[HISS] Ca3MgO4 in Pmmm, Au substituting for Mg, 1 in 4: calculated energy of the lowest unoccupied state relative to the highest occupied state = 2.677 eV, M_tot per cell = 1 μ_B, largest single-site spin moment (m_max) = 0.548 μ_B
[BEEF-vdW] AgInSe2 in R-3m, Be_In defect, 1 in 7: calculated energy of the lowest unoccupied state relative to the highest occupied state = 0.000 eV
[r2SCAN+rVV10] Cu2SiS3 in Cmc21, Pd_Cu defect, 1 in 12: calculated energy of the lowest unoccupied state relative to the highest occupied state = 0.261 eV
[DD-r2SCANH] α-BeO, Ru_Be defect, 12.5% Ru: calculated energy of the lowest unoccupied state relative to the highest occupied state = 5.520 eV
[SCAN] SnGe5Si8 in Cm, V_Ge^× defect (next to 4 Si), 42-atom cell: calculated energy of the lowest unoccupied state relative to the highest occupied state = 0.000 eV
[HSE06+D3(BJ)] Bi2Sb2S3Te3 in C2/m (remark: doubtful: the k-points may have missed a band edge, or a crossing of bands): calculated energy of the lowest unoccupied state relative to the highest occupied state = 0.166 eV
[DFT (PBEsol)] BaCuSb in P63/mmc, Te substituting for Sb, 1 in 8: calculated energy of the lowest unoccupied state relative to the highest occupied state = 0.000 eV
[DFT (PBEsol)] Hg3ZnTe4 in R3m, vanadium incorporated on the Zn sublattice, 1 in 4: calculated energy of the lowest unoccupied state relative to the highest occupied state = 0.000 eV
[SOGGA] CaAuAs in P31m, Si_As defect (next to 3 Au and 6 Ca), 1 in 9: calculated energy of the lowest unoccupied state relative to the highest occupied state = 0.000 eV
[hybrid DFT (HSE06)] CsK4CuO2Se in P4/mmm, N_O defect, 1 in 8: calculated energy of the lowest unoccupied state relative to the highest occupied state = 1.689 eV, M_tot per cell = 1 μ_B, largest single-site spin moment (m_max) = 0.471 μ_B
[DFT (LDA)] Ga7P4Sb3 in Cm, V_Sb^× defect (site 2 of 3), 42-atom cell: calculated energy of the lowest unoccupied state relative to the highest occupied state = 0.000 eV
[PBE0] In2NP in Pmm2: calculated energy of the lowest unoccupied state relative to the highest occupied state = 0.017 eV
[DFT (PBEsol)] tetragonal zircon BiVO4 in I41/amd, Cr substituting for V, 1 in 6: calculated energy of the lowest unoccupied state relative to the highest occupied state = 0.000 eV
[MS0] Hg4SSe3 in Pmm2, V_Hg^× defect (next to 1 S and 3 Se), 32-atom cell: calculated energy of the lowest unoccupied state relative to the highest occupied state = 0.000 eV
[SCAN+rVV10] Ga3AlAsSb3 in Pmm2, Pb_Ga defect (next to 4 Sb), 1 in 12: calculated energy of the lowest unoccupied state relative to the highest occupied state = 0.000 eV
[GW (G0W0@r2SCAN)] Ga2SSe2 in Cm, V_S^× defect, 30-atom cell: calculated energy of the lowest unoccupied state relative to the highest occupied state = 0.837 eV
[hybrid DFT (HSE06)] BaYF5 in C2/c, Eu_Y defect, 1 in 4: calculated energy of the lowest unoccupied state relative to the highest occupied state = 5.378 eV, M_tot per cell = 6 μ_B, largest single-site spin moment (m_max) = 5.879 μ_B
[SG4] In7AsSb6 in I-4m2, Sb_i^× defect, 28-atom cell: calculated energy of the lowest unoccupied state relative to the highest occupied state = 0.000 eV
[DFT (r2SCAN)] ScAgTiS4 in Imma, Sb_Ti defect, 1 in 4: calculated energy of the lowest unoccupied state relative to the highest occupied state = 0.000 eV
[hybrid DFT (HSE06)] Ag2ZnSnS2Te2 in Fmm2, Al_Sn defect, 1 in 4: calculated energy of the lowest unoccupied state relative to the highest occupied state = 0.000 eV
[hybrid DFT (HSE06)] ScInMn2O6 in R3: calculated energy of the lowest unoccupied state relative to the highest occupied state = 1.125 eV, largest single-site spin moment (m_max) = 4.423 μ_B
[hybrid DFT (HSE06)] stannite Cu2CdSnSe4, Te_Se defect, 1 in 16: calculated energy of the lowest unoccupied state relative to the highest occupied state = 0.609 eV
[DFT (LDA)] In8PAs6Sb in Cm, neutral In vacancy (site 3 of 8), 32-atom cell: calculated energy of the lowest unoccupied state relative to the highest occupied state = 0.000 eV
[DFT (LDA)] Sn3Ge11Si2 in P3m1, Sb_Ge defect (site 8 of 11), 1 in 33: calculated energy of the lowest unoccupied state relative to the highest occupied state = 0.000 eV
[DFT (r2SCAN)] Sr2NiPoO6 in C2/m: calculated energy of the lowest unoccupied state relative to the highest occupied state = 0.000 eV
[BLYP] Hg3STe2 in I-4m2, Cl_S defect, 1 in 5: calculated energy of the lowest unoccupied state relative to the highest occupied state = 0.000 eV
[vdW-DF3-opt2] Nb4AsP3 in Pmm2, V_As^× defect (site 1 of 2), 32-atom cell: calculated energy of the lowest unoccupied state relative to the highest occupied state = 0.000 eV
[RS-DDH] CsNaTiO3 in Cmcm, H_O defect (6-fold site), 1 in 18: calculated energy of the lowest unoccupied state relative to the highest occupied state = 3.535 eV, M_tot per cell = 1 μ_B, largest single-site spin moment (m_max) = 0.682 μ_B
[AM05] Ga6AlAs7 in I-4m2, Hg_Ga defect (site 3 of 3), 16.7% Hg: calculated energy of the lowest unoccupied state relative to the highest occupied state = 0.000 eV
[SOGGA] Cd3Zn5Se4Te4 in Cm: calculated energy of the lowest unoccupied state relative to the highest occupied state = 0.021 eV
[DFT (PBEsol)] V2Sn2S3Se5, 2D sheet (remark: doubtful: the cells may be in different spin or electronic states, so their differences needn't come from the stated change): calculated energy of the lowest unoccupied state relative to the highest occupied state = 0.000 eV
[rVV10] tetradymite-type Bi₂Te₂Se in R-3m, rhombohedral, Ir replacing Bi, 1 out of 14: calculated energy of the lowest unoccupied state relative to the highest occupied state = 0.063 eV